Calculated properties

Task: estimate the SevenNet-l3i5 (machine-learned potential) result for Ca4Ir4LaY3Zn4 [C2].
Answer: transverse elastic wave velocity in the polycrystal 1.728 km/s and θD from elastic constants 201.2 K

Q: What does rev-vdW-DF2 give for MoRh4 [I4/m]?
A: The density of states within about 0.2 eV of the Fermi energy is 1.154 states/eV per atom.

Q: What does hybrid DFT (HSE06) give for AgB2Ba2O6 [C2/m]?
A: The density of states within about 0.4 eV of the Fermi energy is 0.090 states/eV per atom.

Task: estimate the DFT (LDA) result for the CsCl-type LaTl(1 1 0) surface [Pm-3m] (11.1 Å film) (remark: doubtful: it includes the strain energy of another functional's geometry).
Answer: surface energy per unit area 0.90 J/m2

Q: What does DFT (r2SCAN) give for a Bi-on-Si substitution (site 4 of 5) in C7Si5 [Pmm2] (1 in 20)?
A: The density of states within about 0.4 eV of the Fermi energy is 0.137 states/eV per atom.

Q: What does r2SCAN+D3(BJ) give for a neutral Ga-on-In antisite (site 3 of 3) in InGaSeTe [P3m1] (36-atom cell)?
A: The mean outward relaxation of the nearest neighbours around the defect is -0.158 Å and the maximum host-atom displacement Δr_max is 0.164 Å.

Q: What does BEEF-vdW give for the barium strontium hafnium selenide BaSrHfSe4 [Pm] (remark: doubtful)?
A: The direction-averaged hole mass mh (harmonic mean) is 1.382 m_0.

Q: What does DFT-PBEsol give for a neutral Sc vacancy defect in scandium niobium oxide Sc6NbO12 [R-3] (38-atom cell)?
A: The density of states within about 0.4 eV of the Fermi energy is 0.341 states/eV per atom.